Ni11Ge2Te4 in P4mm | rVV10 | lattice constant a 3.759 Å | lattice constant c 19.20 Å | density 7.963 g/cm³ | mean distance to the nearest neighbour 2.530 Å | shortest distance from Te to its first shell of neighbours 2.526 Å | longest distance from Te to its first shell of neighbours 2.661 Å